crystal	case	functional	remark	0 K dissociation energy [eV]
the gas-phase dissociation SiH(OMe)2⁻ → Si(OMe)2 + H⁻	-	ωB97M-V//ωB97X-D3(BJ)	not checked against measurements	2.16
reaction MoF3(NH2)⁺(g) → MoF3⁺(g) + NH2(g)	-	ωB97M-V//ωB97X-D3(BJ)	not checked against measurements	4.18
gas-phase dissociation SiCl2(SMe2)⁺ → SiCl2⁺ + Me2S	-	ωB97M-V//ωB97X-D3(BJ)	not checked against measurements	2.65
the gas-phase dissociation Ru(C6H6)(chd)⁺ → Ru(C6H6) + chd⁺	chd: 1,3-cyclohexadiene	ωB97M-V//ωB97X-D3(BJ)	not checked against measurements; the double hybrid and the other functionals disagree	5.15